Simulation summary

compound; space group; theory; volume [Å³/atom]
Cs2MgBr4 (cesium magnesium bromide); I4/mmm; DFT (PBEsol); 36